First-principles data

Task: estimate the r2SCAN+rVV10//rev-vdW-DF2 result for CH$_2$CCH$_2$ on Hf/N-terminated HfN(100) (remark: the same calculation in rev-vdW-DF2 missed its lab check on binding energies).
Answer: ΔG of adsorption at 200 °C and a pressure of 10 Pa, harmonic adsorbate model -1.22 eV, ΔG of adsorption at 300 °C and a pressure of 10 Pa, harmonic adsorbate model -0.96 eV and ΔG of adsorption at 400 °C and a pressure of 10 Pa, harmonic adsorbate model -0.70 eV

Task: estimate the r2SCAN on r2SCAN+rVV10 geometries result for intact adsorbed dicobalt hexacarbonyl tert-butylacetylene on monoclinic HfO$_2$(-111) hydroxylated to 2.3 bridged and 2.3 terminal OH groups/nm² (coverage 0.76 per nm²).
Answer: ΔE$_{vac}$ (adsorbate-covered minus adsorbate-free surface) -0.65 eV

Q: What does r2SCAN+rVV10 give for 3-atom Sb nucleus on an Ir(111) substrate (unreacted with the surface) (remark: this method missed its lab check)?
A: The heaped or upright minus flat-lying energy difference is 3.42 eV.

Q: What does rev-vdW-DF2 give for SiI$_4$* → SiI$_3$* + I* on Co/Si-terminated CoSi$_2$(110) (remark: this method missed its lab check)?
A: The activation energy from the adsorbed reactant is 0.05 eV and the energy of the activated complex relative to the reactant in the gas phase is -1.21 eV.